Simulation summary

* K<sub>2</sub>MoF<sub>5</sub> in P4/mmm, no. 123: r2SCAN+U formation energy -2.90 eV/atom